Calculated properties

r2SCAN+U+rVV10 gives MnF4 [P21/c] an average Bader volume of Mn of 6.4 Å³ and an average Bader volume of F of 13.0 Å³.

DFT-r2SCAN gives Sc2Pd9Sn [P4/mmm] an average Bader volume of Sc of 9.9 Å³, an average Bader volume of Pd of 17.2 Å³ and an average Bader volume of Sn of 15.4 Å³.

DFT-r2SCAN gives Li4SnIrO6 [C2] an average Bader volume of Li of 3.1 Å³, an average Bader volume of Sn of 9.8 Å³, an average Bader volume of Ir of 12.2 Å³ and an average Bader volume of O of 13.6 Å³.

DFT-r2SCAN predicts that Ag3Zn2Ga6 [R-3m] has an average Bader volume of Ag of 18.2 Å³, an average Bader volume of Zn of 15.1 Å³ and an average Bader volume of Ga of 16.6 Å³.

DFT-r2SCAN gives La2Ni4Ga3Ge [P-4m2] an average Bader volume of La of 20.9 Å³, an average Bader volume of Ni of 15.8 Å³, an average Bader volume of Ga of 16.5 Å³ and an average Bader volume of Ge of 18.3 Å³.

r2SCAN+rVV10 gives RbMgAsS3 [P21/m] an average Bader volume of Rb of 27.7 Å³, an average Bader volume of As of 17.3 Å³, an average Bader volume of Mg of 6.1 Å³ and an average Bader volume of S of 33.3 Å³.

DFT-r2SCAN predicts that Ca4SiBi [C2/c] has an average Bader volume of Ca of 21.0 Å³, an average Bader volume of Si of 44.7 Å³ and an average Bader volume of Bi of 63.0 Å³.

r2SCAN+rVV10 predicts that La5YP6 [C2/m] has an average Bader volume of La of 22.1 Å³, an average Bader volume of Y of 16.1 Å³ and an average Bader volume of P of 32.6 Å³.

DFT-r2SCAN gives Sr2SnN2 [Cmce] an average Bader volume of Sr of 18.2 Å³, an average Bader volume of Sn of 25.8 Å³ and an average Bader volume of N of 19.3 Å³.

r2SCAN+U gives Ba2MnF6 [I4/mmm] an average Bader volume of Ba of 23.9 Å³, an average Bader volume of Mn of 9.3 Å³ and an average Bader volume of F of 14.2 Å³.

DFT-r2SCAN gives SrMg2GaGe [I4mm] an average Bader volume of Sr of 20.6 Å³, an average Bader volume of Mg of 8.2 Å³, an average Bader volume of Ga of 39.7 Å³ and an average Bader volume of Ge of 41.0 Å³.

DFT-r2SCAN predicts that Y7Rh2Se2 [Imm2] has an average Bader volume of Y of 19.6 Å³, an average Bader volume of Rh of 37.5 Å³ and an average Bader volume of Se of 32.4 Å³.

DFT-r2SCAN gives Sr2AgZn3 [Imm2] an average Bader volume of Sr of 20.8 Å³, an average Bader volume of Ag of 31.2 Å³ and an average Bader volume of Zn of 26.7 Å³.

r2SCAN+U gives Cs2Cu3IrF12 [R-3m] an average Bader volume of Cs of 37.8 Å³, an average Bader volume of Cu of 9.1 Å³, an average Bader volume of Ir of 12.3 Å³ and an average Bader volume of F of 14.5 Å³.

r2SCAN+rVV10 gives MnIrO6 [C2] an average Bader volume of Mn of 6.5 Å³, an average Bader volume of Ir of 10.1 Å³ and an average Bader volume of O of 13.5 Å³.

DFT-r2SCAN predicts that CmSb5O12 [R-3m] has a mean Bader volume per curium atom of 16.3 Å³, an average Bader volume of Sb of 14.0 Å³ and an average Bader volume of O of 13.6 Å³.